When monoclinic ZrO2 (P21/c) with uncompensated O vacancies on 3.12% of O sites (stress-free, Zr32O62 cell) is calculated with HSE06 on r2SCAN+rVV10 geometries (remark: not checked against measurements), the theoretical bandgap (counting any defect levels) is 1.52 eV.

When the oxidative addition RuCl2(CO)2(g) + HCl(g) → RuHCl3(CO)2(g) is calculated with transition-state theory with Eckart tunneling on CCSD(T)//ωB97X-D3(BJ) (remark: the same calculation in ωB97M-V missed its lab check on rates; may be far slower at low pressure; its basis overbinds saddles with such heavy atoms, so the barrier is probably too low), the log₁₀ of the second-order rate constant (cm³ molecule⁻¹ s⁻¹) in the infinite-pressure limit at 100 °C is -21.7, the log₁₀ of the second-order rate constant (cm³ molecule⁻¹ s⁻¹) in the infinite-pressure limit at 200 °C is -19.9, the log₁₀ of the second-order rate constant (cm³ molecule⁻¹ s⁻¹) in the infinite-pressure limit at 300 °C is -18.6 and the log₁₀ of the second-order rate constant (cm³ molecule⁻¹ s⁻¹) in the infinite-pressure limit at 400 °C is -17.7.

When a short-circuited Ru(0001)/Hf0.5Zr0.5O2(111)/Ru(0001) capacitor with a polar Pca2_1 film (6 cation planes thick, ordered alloy, hcp Ru strained to fit the film, abrupt single-domain model, polarization counted from cubic fluorite, polarized from bottom to top, with one added O atom just under cation plane 2 from the bottom (by its place in the cubic fluorite), one per 45 Å², neutral cell, planes counted from the interface that the polarization points away from) is calculated with r2SCAN+rVV10 (remark: not checked against measurements; the defect is spread over several sites), the local density of states at the Fermi energy in cation plane 1 is 0.018 per eV per cation, the local density of states at the Fermi energy in cation plane 2 is 0.00096 per eV per cation, the local density of states at the Fermi energy in cation plane 3 is 6e-05 per eV per cation, the local density of states at the Fermi energy in cation plane 4 is 0.00028 per eV per cation, the local density of states at the Fermi energy in cation plane 5 is 0.0054 per eV per cation and the local density of states at the Fermi energy in cation plane 6 is 0.11 per eV per cation.

We ran PBEsol at r2SCAN's lattice on Cl on O's site next to N on O's site in monoclinic ZrO2 [P21/c] (charge +3, at a 3-fold site of O, C1 symmetry) and found that its N–O bond length at the defect is 1.373 angstrom.

When the gas-phase dissociative electron attachment e⁻ + HNEt2 → CH3CH2NHCH2CH2⁻ + H (parent molecule: diethylamine) is calculated with ωB97M-V//ωB97X-D3(BJ) (remark: not checked against measurements), the 0 K thermochemical limit for the reaction is 4.04 eV.

We ran scalar-relativistic MP2 on the lithium–titanium neutral-atom pair in isolation (lowest electronic state found, relative to the separate atoms) (remark: not checked against measurements) and found that its interatomic potential energy U(r) at r = 1.3 Å is 5.886 eV, its interatomic potential energy U(r) at r = 1.4 Å is 4.352 eV, its interatomic potential energy U(r) at r = 1.5 Å is 3.313 eV, its interatomic potential energy U(r) at r = 1.6 Å is 2.518 eV, its interatomic potential energy U(r) at r = 1.8 Å is 1.415 eV and its interatomic potential energy U(r) at r = 2 Å is 0.698 eV.

When Zn on Al's site in alpha-Al2O3 [R-3c] is calculated with r2SCAN, the unpaired-spin count for q = 0 is 1 and the unpaired-spin count for q = -1 is 0.0.

When an In atom (neighbours O at 2.02, 2.06, 2.08 and 2.09 Å; nearest metal Ga at 3.24 Å) in amorphous In-Ga-Zn oxide (In:Ga:Zn = 4:1:1) (defect-free, quenched sample 4) is calculated with r2SCAN (remark: not checked against measurements; a learned potential made the glass), the In 1s binding energy shift without final-state effects, relative to the In average in the defect-free film is 0.37 eV.